r2SCAN+U run on BaMnAsO6 (P312, no. 149) finished: averaged Ba self-IFC = 74 N/m, averaged Mn self-IFC = 387 N/m, averaged As self-IFC = 388 N/m, averaged O self-IFC = 213 N/m
r2SCAN run on BaTiV2O8 (C2/m) finished: Fröhlich polaron constant α of conduction electrons = 3.26, e⁻ polaron binding energy = 233 meV, electron polaron mass = 2.7 mₑ, Fröhlich polaron coupling constant for holes = 4.94, binding energy E_pol of a hole polaron = 368 meV, average LO phonon energy = 70 meV
r2SCAN+U run on SrMn3(P2O7)2 (P21/c, no. 14) finished: total magnetic moment per atom = 0.23 Bohr magnetons per atom
r2SCAN run on MgMnIn4S8 (R3m), at 300 K finished: κ_lat (a axis) = 5.1 W/m-K, lattice contribution to the b-axis thermal conductivity = 5.1 W/m-K, lattice thermal conductivity along the c axis = 5.3 W/m-K